r2SCAN meta-GGA predicts that Si: the Si(001) surface with 1 C, 2 O and 3 H added, structure 9a87b7 has an energy change from the start of -0.46 eV.